Computed values

With PET-OMat-S (machine-learned potential), we obtain for iron cobalt ruthenium germanide (FeCoRuGe) (P3m1, trigonal) (3/3 superlattice) a Voigt–Reuss–Hill shear modulus of 71.81 GPa, a VRH-averaged elastic modulus E of 191.9 GPa, an isotropic Poisson ratio (VRH) of 0.336, a longitudinal acoustic velocity (polycrystalline average) of 5.563 km/s, an aggregate shear-wave velocity VS of 2.763 km/s and a Debye temperature ΘD from the average sound velocity of 395.4 K.
With hybrid DFT (HSE06), we obtain for the Ta-Mo-Fe compound Ta2MoFe (P4/mmm, tetragonal) a magnetization M of 0.29 μB per atom.
Calculations on SrCaPd2Ga (C2) (1 + 1 superlattice) with PET-OMat-S (machine-learned potential) yield a heat of formation of -0.72 eV/atom.
With DFT (r2SCAN), we obtain for L11 PtAg a calculated energy gap of 0.00 eV.
Calculations on the Sr-In-Bi compound SrInBi2 (P4/mmm, tetragonal) with DFT-PBEsol yield a bulk elastic modulus of 43 GPa.
Calculations on NaCuMnTeSe (P3m1, trigonal) (1/1 superlattice) with PBEsol+U+SOC yield a largest on-site spin moment of 4.516 μB and a maximum absolute m_orb over all atomic sites of 0.003 μB.
Calculations on manganese iron tin silicide (Mn2Fe4SnSi) (P4/mmm, tetragonal) (1/1 superlattice) with WC yield a heat of formation of -0.14 eV/atom.
With LDA (VWN), we obtain for Ge4SeSTe2 (Pm, monoclinic) (1/1 superlattice) (remark: doubtful: the gap is so narrow that the bands may be crossed or inverted) a calculated energy gap of 0.08 eV.